PdAgO<sub>2</sub> (Pmmm), -1% biaxial strain in the (001) plane by DFT-HSE06 -> density of states within about 0.2 eV of the Fermi level 0.219 states/eV per atom, mean Fermi velocity 4.839 10⁵ m/s, energy relative to the unstrained cell 1.598 meV/atom, mean in-plane stress, positive in tension -1.895 GPa
Ca<sub>2</sub>Si<sub>3</sub> (Immm) by HISS -> density of states within about 0.2 eV of the Fermi level 0.300 states/eV per atom
Mg2CoZn2Hg (C2/m) by DFT-r2SCAN -> density of states within about 0.2 eV of the Fermi level 0.473 states/eV per atom
TaB (Cmcm) by DFT-r2SCAN -> density of states within about 0.2 eV of the Fermi level 0.201 states/eV per atom, mean Fermi velocity 6.821 10⁵ m/s
LuMn2Sb2 (P-3m1) by DFT-PBEsol (remark: doubtful) -> density of states within about 0.2 eV of the Fermi level 0.686 states/eV per atom
Si<sub>3</sub>CGe<sub>2</sub> (I-4m2), -3.6% uniaxial strain along [110] by DFT (LDA) -> density of states within about 0.2 eV of the Fermi level 0.097 states/eV per atom, energy relative to the unstrained cell 9.268 meV/atom, uniaxial stress, positive in tension -4.634 GPa
PdAuIn<sub>2</sub> (P4/mmm), at 10 GPa by r2SCAN+rVV10 -> density of states within about 0.2 eV of the Fermi level 0.240 states/eV per atom, mean Fermi velocity 11.56 10⁵ m/s
tetragonal Pt<sub>2</sub>Si, +1.2% biaxial strain in the (100) plane by MS1 -> density of states within about 0.2 eV of the Fermi level 0.242 states/eV per atom, mean Fermi velocity 10.69 10⁵ m/s, energy relative to the unstrained cell 3.813 meV/atom, mean in-plane stress, positive in tension 3.142 GPa
Ti<sub>2</sub>InAl (I-4m2) by rev-vdW-DF2 -> density of states within about 0.2 eV of the Fermi level 0.549 states/eV per atom, mean Fermi velocity 2.486 10⁵ m/s
ZrAgAl<sub>2</sub> (P4/mmm), on the lattice of ZrCuAl2 by optB88-vdW -> density of states within about 0.2 eV of the Fermi level 0.386 states/eV per atom, mean Fermi velocity 5.766 10⁵ m/s
CsCl-type CoSi (Pm-3m), -0.75% biaxial strain in the (001) plane by DFT (LDA) -> density of states within about 0.2 eV of the Fermi level 0.997 states/eV per atom, mean Fermi velocity 2.587 10⁵ m/s, spin polarisation near the Fermi level -31.99 %, largest spin moment on one atom 0.253 μB
SnMoS<sub>4</sub> (Pm) by r2SCAN+D3(BJ) -> density of states within about 0.2 eV of the Fermi level 0.305 states/eV per atom
CaZrSb (P4/nmm) by OFR2 -> density of states within about 0.2 eV of the Fermi level 0.325 states/eV per atom
ZrWVN<sub>2</sub> (Cc) by DFT-HSE06 -> density of states within about 0.2 eV of the Fermi level 0.348 states/eV per atom
TiNiSi<sub>4</sub> (P4/mmm), -0.8% biaxial strain in the (100) plane by DFT (LDA) -> density of states within about 0.2 eV of the Fermi level 0.367 states/eV per atom
TiSe (P-6m2) by GFN1-xTB (tight binding) -> density of states within about 0.2 eV of the Fermi level 3.729 states/eV per atom, mean Fermi velocity 0.488 10⁵ m/s